Calculated properties

- gas-phase reaction GaH3(CO) → GaH3 + CO: r2SCAN-D4//PBE0-D3(BJ) (remark: this method missed its lab check) bond dissociation enthalpy at 298 K 44.6 kJ/mol